Crystal  Symmetry  System  Theory  Result
Mn2ZnO6  P-31m  (10-10) surface, 12.4 Å film  GGA-PBEsol  density of states within about 0.2 eV of the Fermi energy 0.302 states/eV per atom; DOS spin polarization near E$_{F}$ 99.99 %; maximum atom-resolved spin moment 2.199 μB
Al$_{4}$PtCa  Cmcm, no. 63  -  PET-OMAD-S (machine-learned potential)  ΔH$_{f}$ -0.6 eV atom⁻¹